DFT results

[rev-vdW-DF2//r²SCAN+rVV10] a-HfO2 with a surface OH coverage of 6.7 per nm², reaction O-[C4H12NSi]* + MoO2Cl2 → O-MoO2Cl* + [C4H12NSi]Cl at a full inhibitor layer of bis(dimethylamino)dimethylsilane (bound by SiMe2(NMe2)2 + H* → SiC4H12N* + C2H7N; 1.7 per nm²), less one molecule per cell,, supercell area of 1.19 nm² (remark: not checked against measurements; one patch of a glass that a learned potential made): apparent barrier (transition state vs. separated reactants) = 0.54 eV, activation barrier from the adsorbed state = 1.79 eV, E(adsorbed products) − E(separated reactants) = -0.51 eV, overall energy change of reaction from isolated reactants to isolated products = 0.31 eV
[optB88-vdW//r²SCAN+rVV10] methylated amorphous SiO2 (a model of SiOCH), with 2.8 Si-CH3 and 1.4 OH per nm², reaction O-H* + Ni(dmap)2 → O-Ni(dmap)* + Hdmap (Ni(dmap)2 = bis(1-dimethylamino-2-propoxo)nickel) at a full inhibitor layer of (dimethylamino)trimethylsilane (bound by SiMe3(NMe2) + H* → SiC3H9* + C2H7N; 0.7 per nm²), 1.45 nm² cell (remark: not checked against measurements; an unconfirmed saddle; one patch of a glass that a learned potential made; the slab may have a lower form): apparent barrier (transition state vs. separated reactants) = 0.00 eV, activation barrier from the adsorbed state = 1.20 eV, increase in TS energy caused by the inhibitor, relative to the uninhibited surface, each at its best site = 0.76 eV